Computed values

[r2SCAN] cassiterite (SnO₂), missing oxygen atom: transition level above valence band (+2/+1) = 1.40 eV, transition level above valence band (+1/0) = 1.52 eV
[HSE06] 4H-SiC (space group P63mc), B on C's site next to interstitial F (remark: B_C–F_i(+4) may not be converged): transition level above valence band (+4/+2) = 0.30 eV, transition level below conduction band (+4/+2) = 2.84 eV
[r2SCAN+rVV10 with HSE06 band edges] InGaAs₂ (space group I4̄2d, #122), missing indium atom: transition level above valence band (+1/-3) = 0.52 eV, transition level below conduction band (+1/-3) = 0.34 eV
[r2SCAN with HSE06 band edges] SrCu₂O₄ (space group I4₁/a, #88), copper interstitial (remark: further charges may be stable): transition level above valence band (+3/+2) = 0.11 eV, transition level below conduction band (+3/+2) = 2.21 eV, transition level above valence band (+2/+1) = 1.23 eV, transition level below conduction band (+2/+1) = 1.08 eV, transition level above valence band (+1/-1) = 2.09 eV, transition level below conduction band (+1/-1) = 0.22 eV
[r2SCAN with HSE06 band edges] HoAsO4 (space group I41/amd), interstitial O (remark: 4f levels left out): transition level above valence band (-1/-2) = 3.44 eV, transition level below conduction band (-1/-2) = 2.63 eV
[DD-RSH-CAM] beta-Ga2O3 (space group C2/m), F on O's site, site 4i at 0.16 0 0.61: transition level above valence band (+1/0) = 5.70 eV, transition level below conduction band (+1/0) = 0.03 eV
[HSE06] β-Ge₃N₄, substitutional cerium on the germanium site: transition level above valence band (+1/0) = 0.36 eV, transition level below conduction band (+1/0) = 3.34 eV, transition level above valence band (0/-1) = 3.10 eV, transition level below conduction band (0/-1) = 0.60 eV
[r2SCAN with HSE06 band edges] AgCuGa₂Se₄ (space group I4̄, #82), missing copper atom: transition level above valence band (0/-1) = 0.05 eV, transition level below conduction band (0/-1) = 1.26 eV